rhombohedral Ni₂CrTaO₆ [R3] was studied in OFR2 (remark: doubtful: it includes the strain energy of another functional's geometry), where its E_f equals -1.92 eV/atom.